First-principles data

Q: What does LDA give for Si replacing Sn (Si_Sn) in MgAg₂SnTe₄ (magnesium silver tin telluride) (I4̄, tetragonal) (1 in 5) (remark: doubtful: it includes the strain energy of another functional's geometry)?
A: The substitution energy is 0.33 eV.

Task: estimate the HSE06 result for the (010) surface of Y2Rh2In (Immm) (11.6 Å film).
Answer: calculated band gap 0.00 eV

Task: estimate the HSE06 result for a slab model of the (100) surface of Ni-Al compound NiAl₂ (about 8 Å thick ({100} on the underlying tetragonal axes), with In for the outermost Al) (remark: doubtful).
Answer: N(E) within ~0.2 eV of EF 0.214 states/eV per atom

Q: What does LDA give for the (110) facet of Y-Sc-Cu compound Y₄ScCu₅ (P4/mmm, tetragonal) (7.2 Å film) (remark: doubtful)?
A: The N(E) within ~0.2 eV of EF is 0.911 states/eV per atom.